Q: What does a dielectric-dependent hybrid + SOC give for a SrZrO3/AgNbO3 heterostructure, pseudomorphic on PrScO3(001)?
A: The valence band offset Ev(first layer) − Ev(second layer) is -1.35 eV, the theoretical band gap Eg of the first layer is 5.88 eV and the theoretical band gap Eg of the second layer is 2.21 eV.

Q: What does HSE06 + SOC give for an In0.9375Al0.0625As0.3125P0.6875/ZnTe0.75Se0.25 heterostructure, pseudomorphic on InP(110)?
A: The valence band offset Ev(first layer) − Ev(second layer) is -0.152 eV, the theoretical band gap Eg of the first layer is 1.17 eV and the theoretical band gap Eg of the second layer is 1.89 eV.